compound; symmetry; functional; result; lab value
Sc2B2O4SeS; Cm; SevenNet-0 (machine-learned potential); "shear modulus (VRH average) 15.16 GPa; modulus of elasticity (Hill average) 41.78 GPa; Poisson's ratio (Hill) 0.378; speed of sound (longitudinal, polycrystalline) 5.248 km s⁻¹; speed of sound (shear waves, polycrystal) 2.326 km s⁻¹; θD from elastic constants 304.1 K"; -
Ti₃Ru; Cmcm; PET-MAD-S 1.6 (machine-learned potential); "shear modulus (VRH average) 60.17 GPa; modulus of elasticity (Hill average) 158.1 GPa; Poisson's ratio (Hill) 0.314; speed of sound (longitudinal, polycrystalline) 5.856 km s⁻¹; speed of sound (shear waves, polycrystal) 3.050 km s⁻¹; θD from elastic constants 405.8 K"; -
Mg₂TiO₄; C2/m; PBEsol; "shear modulus (VRH average) 51.69 GPa; modulus of elasticity (Hill average) 138.3 GPa; Poisson's ratio (Hill) 0.338; speed of sound (longitudinal, polycrystalline) 8.005 km s⁻¹; speed of sound (shear waves, polycrystal) 3.965 km s⁻¹"; Mg2TiO4 (spinel, Fd-3m): longitudinal speed of sound 8.48 km/s (polycrystal), transverse speed of sound 4.67 km/s (polycrystal)
MgScRh; P6̄2m; MACE-MPA-0 (machine-learned potential); "shear modulus (VRH average) 26.28 GPa; modulus of elasticity (Hill average) 71.83 GPa; elastic stiffness coefficient c11 117.7 GPa; elastic stiffness coefficient c12 70.09 GPa; elastic stiffness coefficient c13 83.04 GPa; elastic stiffness coefficient c33 101.6 GPa"; -
Ta2Nb3VC6; P3m1; MACE-MPA-0 (machine-learned potential); "shear modulus (VRH average) 189.5 GPa; modulus of elasticity (Hill average) 477.8 GPa; elastic stiffness coefficient c11 577.9 GPa; elastic stiffness coefficient c12 195.1 GPa; elastic stiffness coefficient c13 229.5 GPa; elastic stiffness coefficient c33 529.9 GPa"; -
B₄N₂PAs; P3m1; PET-OMat-S (machine-learned potential); "shear modulus (VRH average) 124.3 GPa; modulus of elasticity (Hill average) 306.8 GPa; elastic stiffness coefficient c11 304.9 GPa; elastic stiffness coefficient c12 129.2 GPa; elastic stiffness coefficient c13 87.02 GPa; elastic stiffness coefficient c33 550.8 GPa"; -
InGa₂Al₂As₅; Cm; PET-OMat-S (machine-learned potential); "shear modulus (VRH average) 34.98 GPa; modulus of elasticity (Hill average) 87.84 GPa; Poisson's ratio (Hill) 0.256; empirical-model Hv 5.282 GPa; speed of sound (longitudinal, polycrystalline) 4.823 km s⁻¹; speed of sound (shear waves, polycrystal) 2.763 km s⁻¹"; -
LiYI4; C2/m; PET-MAD-S 1.6+D3(BJ) (machine-learned potential); "shear modulus (VRH average) 8.41 GPa; modulus of elasticity (Hill average) 20.98 GPa; Poisson's ratio (Hill) 0.247"; -
AgTl₄AlSe₈; P4̄2m; PBEsol; "shear modulus (VRH average) 12.46 GPa; modulus of elasticity (Hill average) 32.33 GPa; elastic stiffness coefficient c11 39.22 GPa; elastic stiffness coefficient c12 22.54 GPa; elastic stiffness coefficient c13 21.15 GPa; elastic stiffness coefficient c33 32.94 GPa"; -
LaYCu2In6; Amm2; PET-MAD-S 1.6 (machine-learned potential); "shear modulus (VRH average) 31.94 GPa; modulus of elasticity (Hill average) 83.74 GPa; highest Γ-point phonon frequency of the simulation cell 248.3 cm⁻¹; energy of mixing ΔE_mix (reference states: LaCuIn₃ and YCuIn₃, both in space group I4mm) 2.553 meV per atom; Poisson's ratio (Hill) 0.311; speed of sound (longitudinal, polycrystalline) 3.933 km s⁻¹"; -
LaAl₂Sb; P4/mmm; MACE-MPA-0 (machine-learned potential); "shear modulus (VRH average) 20.49 GPa; modulus of elasticity (Hill average) 55.22 GPa; elastic stiffness coefficient c11 88.08 GPa; elastic stiffness coefficient c12 57.23 GPa; elastic stiffness coefficient c13 50.36 GPa; elastic stiffness coefficient c33 63.79 GPa"; -
NaAg₂BiBrCl₅; P1; PET-OMat-S (machine-learned potential); "shear modulus (VRH average) 5.31 GPa; modulus of elasticity (Hill average) 14.57 GPa; highest Γ-point phonon frequency of the simulation cell 234.8 cm⁻¹; energy of mixing ΔE_mix (reference states: NaAg₂BiBr₆ and NaAg₂BiCl₆, both in space group R3) 0.532 meV per atom; Poisson's ratio (Hill) 0.370; speed of sound (longitudinal, polycrystalline) 2.490 km s⁻¹"; -
Mg₂Y₂Cu₂AsP₃; Cm; PBEsol; "shear modulus (VRH average) 48.75 GPa; modulus of elasticity (Hill average) 122.4 GPa; highest Γ-point phonon frequency of the simulation cell 368.9 cm⁻¹; energy of mixing ΔE_mix (reference states: MgYCuP₂ and MgYCuAs₂, both in space group P3m1) 8.627 meV per atom; Poisson's ratio (Hill) 0.255; speed of sound (longitudinal, polycrystalline) 5.667 km s⁻¹"; -
V₅Al; Cmmm; PET-MAD-S 1.6 (machine-learned potential); "shear modulus (VRH average) 56.82 GPa; modulus of elasticity (Hill average) 151.6 GPa; Poisson's ratio (Hill) 0.334; speed of sound (longitudinal, polycrystalline) 6.325 km s⁻¹; speed of sound (shear waves, polycrystal) 3.156 km s⁻¹; θD from elastic constants 440.9 K"; -
Cd3WN4; I-42m; PET-OMAD-S (machine-learned potential); "shear modulus (VRH average) 39.05 GPa; modulus of elasticity (Hill average) 106.2 GPa; elastic stiffness coefficient c11 165.5 GPa; elastic stiffness coefficient c12 106.5 GPa; elastic stiffness coefficient c13 106.8 GPa; elastic stiffness coefficient c33 165.0 GPa"; -
Be₂Cd₃S₃Te₂; R3m; PET-OMat-S (machine-learned potential); "shear modulus (VRH average) 14.29 GPa; modulus of elasticity (Hill average) 39.15 GPa; elastic stiffness coefficient c11 59.98 GPa; elastic stiffness coefficient c12 45.35 GPa; elastic stiffness coefficient c13 33.39 GPa; elastic stiffness coefficient c33 116.1 GPa"; -
TaMoRu₃Pt₃; P6̄m2; PET-OMAD-S (machine-learned potential); "shear modulus (VRH average) 135.8 GPa; modulus of elasticity (Hill average) 352.8 GPa; elastic stiffness coefficient c11 458.4 GPa; elastic stiffness coefficient c12 202.0 GPa; elastic stiffness coefficient c13 190.6 GPa; elastic stiffness coefficient c33 555.1 GPa"; -
TiPt₆Si₄; P6̄m2; PET-OMat-S (machine-learned potential); "shear modulus (VRH average) 44.39 GPa; modulus of elasticity (Hill average) 123.6 GPa; elastic stiffness coefficient c11 256.5 GPa; elastic stiffness coefficient c12 171.4 GPa; elastic stiffness coefficient c13 154.5 GPa; elastic stiffness coefficient c33 251.2 GPa"; -
HfZrPtSe₃STe₂; Cm; rVV10; "shear modulus (VRH average) 19.84 GPa; modulus of elasticity (Hill average) 49.91 GPa; highest Γ-point phonon frequency of the simulation cell 352.4 cm⁻¹; Poisson's ratio (Hill) 0.258"; -
chalcopyrite-type BeSiP₂; -; PBEsol; "shear modulus (VRH average) 70.45 GPa; modulus of elasticity (Hill average) 170.5 GPa; elastic stiffness coefficient c11 166.9 GPa; elastic stiffness coefficient c12 61.73 GPa; elastic stiffness coefficient c13 63.50 GPa; elastic stiffness coefficient c33 170.9 GPa"; -
Sr₆S₅Se; C2/m; PET-MAD-S 1.6 (machine-learned potential); "shear modulus (VRH average) 33.86 GPa; modulus of elasticity (Hill average) 83.32 GPa; Poisson's ratio (Hill) 0.230; speed of sound (longitudinal, polycrystalline) 5.070 km s⁻¹; speed of sound (shear waves, polycrystal) 3.001 km s⁻¹; θD from elastic constants 325.3 K"; -
KRhTe₂; R3̄m; PBEsol; "shear modulus (VRH average) 23.48 GPa; modulus of elasticity (Hill average) 59.93 GPa; elastic stiffness coefficient c11 104.0 GPa; elastic stiffness coefficient c12 32.68 GPa; elastic stiffness coefficient c13 26.74 GPa"; -
MgHg₂ZnTe₂S₂; Fmm2; PET-OMat-S (machine-learned potential); "shear modulus (VRH average) 16.40 GPa; modulus of elasticity (Hill average) 43.67 GPa; highest Γ-point phonon frequency of the simulation cell 289.5 cm⁻¹; energy of mixing ΔE_mix (reference states: MgHg₂ZnS₄ and MgHg₂ZnTe₄, both in space group I4̄2m) 37.80 meV per atom; Poisson's ratio (Hill) 0.332; speed of sound (longitudinal, polycrystalline) 3.347 km s⁻¹"; -
NaCl-type SnSb; -; PET-OMAD-S (machine-learned potential); "shear modulus (VRH average) 27.15 GPa; modulus of elasticity (Hill average) 69.89 GPa; elastic stiffness coefficient c11 126.8 GPa; elastic stiffness coefficient c12 18.68 GPa; elastic stiffness coefficient c44 16.45 GPa; Poisson's ratio (Hill) 0.287"; -
Hg6S5Se; P3m1; Stillinger-Weber (force field); "shear modulus (VRH average) 23.18 GPa; modulus of elasticity (Hill average) 62.18 GPa; elastic stiffness coefficient c11 98.21 GPa; elastic stiffness coefficient c12 51.56 GPa; elastic stiffness coefficient c13 46.57 GPa; elastic stiffness coefficient c33 102.7 GPa"; -
RbKAs₂F₈; C2; r²SCAN; "shear modulus (VRH average) 5.29 GPa; modulus of elasticity (Hill average) 14.50 GPa; highest Γ-point phonon frequency of the simulation cell 649.2 cm⁻¹; energy of mixing ΔE_mix (reference states: KAsF₄ and RbAsF₄, both in space group C2) 0.495 meV per atom; Poisson's ratio (Hill) 0.371; speed of sound (longitudinal, polycrystalline) 2.793 km s⁻¹"; -
Be₂Nb; P6/mmm; PET-MAD-S 1.6 (machine-learned potential); "shear modulus (VRH average) 105.4 GPa; modulus of elasticity (Hill average) 255.2 GPa; elastic stiffness coefficient c11 293.4 GPa; elastic stiffness coefficient c12 36.40 GPa; elastic stiffness coefficient c13 117.9 GPa; elastic stiffness coefficient c33 192.9 GPa"; -
Rb₅H₄Cl; Immm; SevenNet-0 (machine-learned potential); "shear modulus (VRH average) 7.35 GPa; modulus of elasticity (Hill average) 18.64 GPa; Poisson's ratio (Hill) 0.268; speed of sound (longitudinal, polycrystalline) 3.042 km s⁻¹; speed of sound (shear waves, polycrystal) 1.712 km s⁻¹; θD from elastic constants 180.7 K"; -
MgHgZn₂O₄; P3m1; PBEsol; "shear modulus (VRH average) 21.88 GPa; modulus of elasticity (Hill average) 61.90 GPa; elastic stiffness coefficient c11 153.1 GPa; elastic stiffness coefficient c12 95.69 GPa; elastic stiffness coefficient c13 96.61 GPa; elastic stiffness coefficient c33 213.2 GPa"; -
RbKTl2Br4; P2/m; LDA; "shear modulus (VRH average) 8.57 GPa; modulus of elasticity (Hill average) 22.74 GPa; highest Γ-point phonon frequency of the simulation cell 125.5 cm⁻¹; Poisson's ratio (Hill) 0.328; speed of sound (longitudinal, polycrystalline) 2.559 km s⁻¹; speed of sound (shear waves, polycrystal) 1.296 km s⁻¹"; -
WCu4Al; Cmmm; MACE-MPA-0 (machine-learned potential); "shear modulus (VRH average) 53.94 GPa; modulus of elasticity (Hill average) 144.6 GPa; Poisson's ratio (Hill) 0.341; speed of sound (longitudinal, polycrystalline) 4.752 km s⁻¹; speed of sound (shear waves, polycrystal) 2.337 km s⁻¹; θD from elastic constants 332.0 K"; -
PdZnSb2; P-3m1; SevenNet-l3i5 (machine-learned potential); "shear modulus (VRH average) 13.46 GPa; modulus of elasticity (Hill average) 38.00 GPa; elastic stiffness coefficient c11 95.13 GPa; elastic stiffness coefficient c12 70.41 GPa; elastic stiffness coefficient c13 55.63 GPa; elastic stiffness coefficient c33 95.80 GPa"; -